vdW-DF2 predicts that trifluoroacetylacetone (enol) adsorbed on bare Ru(0001) (non-dissociative adsorption, θ = 0.99 nm⁻²) has a length of the shortest adsorbate-to-surface C-Ru bond of 2.27 Å.
rev-vdW-DF2 gives CH$_{2}$NH$_{2}$ adsorbed on CsCl-type RuSi(110) with Ru/Si termination a d(C_ads–Ru_surf), shortest of 2.18 Å, a d(N_ads–Ru_surf), shortest of 2.20 Å, a d(C–H) in the adsorbate of 1.10 Å, a d(C–N) in the adsorbate of 1.50 Å and a d(N–H) in the adsorbate of 1.02 Å.
rev-vdW-DF2 predicts that COS/RuAl(110), clean surface (non-dissociative adsorption, θ = 1.00 nm⁻²) (remark: at best metastable, as a reacted form is lower in r2SCAN+rVV10) has a length of the shortest adsorbate-to-surface C-Ru bond of 2.00 Å.